* PF$_{3}$⁻ formation from gaseous Rh(PF$_{3}$)$_{3}$ by electron-induced ion-pair dissociation, leaving Rh(PF$_{3}$)$_{2}$⁺: r2SCAN-D4//ωB97X-D3(BJ) (remark: not checked against measurements) E$_{th}$ (thermochemical, 0 K) 9.18 eV
* gas-phase dissociative electron attachment e⁻ + Co(NMe2) → Co⁻ + NMe2: r2SCAN-D4//ωB97X-D3(BJ) (remark: not checked against measurements; a ground state's spin is unsure) E$_{th}$ (thermochemical, 0 K) 1.37 eV
* gas-phase dissociative electron attachment e⁻ + ZnMe2 → ZnMe⁻ + CH3: PBE0-D3(BJ)//ωB97X-D3(BJ) (remark: not checked against measurements) E$_{th}$ (thermochemical, 0 K) 2.30 eV
* gas-phase electron-impact dissociative ionization e + RuCl(CO)$_{3}$ → Ru(CO)$_{3}$⁺ + Cl + 2e: PBE0-D3(BJ)//ωB97X-D3(BJ) (remark: not checked against measurements) E$_{th}$ (thermochemical, 0 K) 10.98 eV
* dissociative electron attachment to gas-phase SbH$_{2}$Br yielding SbHBr⁻ + H: r2SCAN-D4//ωB97X-D3(BJ) (remark: not checked against measurements) E$_{th}$ (thermochemical, 0 K) 1.00 eV
* dissociative electron attachment to gas-phase GeH$_{2}$ yielding H⁻ and GeH: ωB97M-V//ωB97X-D3(BJ) (remark: not checked against measurements) E$_{th}$ (thermochemical, 0 K) 2.14 eV
* dissociative ionization of gaseous CF$_{3}$CH$_{2}$CH$_{3}$ into CF$_{3}$CH$_{2}$CH$_{2}$ + H⁺ + 2 e⁻ by electron impact, parent molecule: 1,1,1-trifluoropropane: CCSD(T)//ωB97X-D3(BJ) E$_{th}$ (thermochemical, 0 K) 17.95 eV
* gas-phase ion-pair formation e⁻ + SnMe → Sn⁺ + CH3⁻ + e⁻: CCSD(T)//ωB97X-D3(BJ) (remark: not checked against measurements) E$_{th}$ (thermochemical, 0 K) 9.30 eV
* dissociative ionization of gaseous RhClBr into RhCl + Br⁺ + 2 e⁻ by electron impact: PBE0-D3(BJ)//ωB97X-D3(BJ) (remark: not checked against measurements) E$_{th}$ (thermochemical, 0 K) 14.48 eV
* dissociative electron attachment to gas-phase RhHCl yielding Cl⁻ and RhH: B2GP-PLYP-D3(BJ)//ωB97X-D3(BJ) (remark: not checked against measurements) E$_{th}$ (thermochemical, 0 K) -0.35 eV
* dissociative electron attachment to gas-phase InFCl yielding Cl⁻ and InF: PBE0-D3(BJ)//ωB97X-D3(BJ) (remark: not checked against measurements) E$_{th}$ (thermochemical, 0 K) -1.72 eV
* the gas-phase ion-pair formation e⁻ + toluene → C7H7⁺ (SMILES Cc1[c]cccc1) + H⁻ + e⁻: PBE0-D3(BJ)//ωB97X-D3(BJ) (remark: not checked against measurements) E$_{th}$ (thermochemical, 0 K) 12.04 eV
* gas-phase dissociative ionization e⁻ + Htriaz → triaz + H⁺ + 2 e⁻, parent molecule: 1,3-diisopropyltriazene, triaz: the neutral radical of the 1,3-diisopropyltriazenido ligand: B2GP-PLYP-D3(BJ)//ωB97X-D3(BJ) (remark: this method's mean absolute error is over its lab check's limit) E$_{th}$ (thermochemical, 0 K) 17.53 eV
* formation of the CO⁺/W(CO)$_{2}$(PH$_{3}$)⁻ ion pair in electron collisions with free W(CO)$_{3}$(PH$_{3}$) molecules: PBE0-D3(BJ)//ωB97X-D3(BJ) (remark: not checked against measurements) E$_{th}$ (thermochemical, 0 K) 15.02 eV
* PF$_{3}$⁻ formation from gaseous IrH(PF$_{3}$)$_{4}$ by electron-induced ion-pair dissociation, leaving IrH(PF$_{3}$)$_{3}$⁺: B2GP-PLYP-D3(BJ)//ωB97X-D3(BJ) (remark: not checked against measurements) E$_{th}$ (thermochemical, 0 K) 10.86 eV
* gas-phase dissociative electron attachment e⁻ + SnMeF2 → SnF2⁻ + CH3: B2GP-PLYP-D3(BJ)//ωB97X-D3(BJ) (remark: not checked against measurements) E$_{th}$ (thermochemical, 0 K) -0.37 eV